Simulation summary

orthorhombic Si2CSn (space group Fmm2), (100) surface, t_film = 16.5 Å by vdW-DF2 (remark: doubtful: it includes the strain energy of another functional's geometry) → E_surf 0.77 J/m²
orthorhombic MnFe2Co3Ni4 (space group Pmm2) by DFT-PBEsol (remark: doubtful) → compression modulus 218 GPa
monoclinic Co6Al5Ga3 (space group Pm) by DFT-r2SCAN → V/N 12.7 Å³/atom
cubic Ga4AsBi3 (space group P-43m), neutral As vacancy (V_As), supercell of 32 atoms by DFT-PBEsol → DOS within ~0.4 eV of E_F 0.382 states/eV per atom